monoclinic hafnium oxide, O–W complex (Oᵢ–W_{Hf}), charge +1, spin 1/2, about C1 symmetry, nucleus: O with 3 Hf at 2.05 to 2.11 Å, 4.35 Å from the atom with the most spin; PBEsol on HSE06 geometries (remark: this charge is never the stable one; the sign means little, as η is near 1); ¹⁷O quadrupolar coupling constant CQ 0.50 MHz